Q: What does r2SCAN on HSE06 geometries give for a S atom occupying an O lattice site neighboring a B atom occupying a Si lattice site in α-quartz SiO$_2$ in P3$_2$21 (charge 0, spin 1/2, about C1 symmetry, nucleus: O with 2 Si at 1.61 to 1.62 Å, 2.93 Å from the atom with the most spin)?
A: The ¹⁷O C$_Q$ is -4.72 MHz and the net unpaired spin inside the atomic Voronoi polyhedron is 0.034 electrons.

Q: What does r2SCAN ΔSCF on r2SCAN+rVV10 geometries give for a surface Hf atom (bonded to 6 O, and to O of the adsorbate; 1.1 Å below the adsorbate-free surface's top heavy atom) beside reacted hexafluoroacetylacetone (enol) (split into C5HF6O2 (on Hf) and H (on O)) on hydroxylated monoclinic HfO$_2$ (001) facet with 7.6 μ-OH groups per nm² (coverage 0.95 per nm²) (remark: its lab check passed, but had no case like this; its calibration, in a metal, may not carry over; other products may be lower; less sure for a transition metal in a compound)?
A: The Hf 4f7/2 binding energy (referenced to the vacuum level of the adsorbate-free surface, calibrated to one measured line) is 21.85 eV.